{"formula": "ScSbS3", "sg": "P2_1/m", "case": "temperature: 300", "xc": "HSE06+D3", "lattice thermal conductivity along the c axis at 300 K (BTE, HSE06) [W m-1 K-1]": 1.86}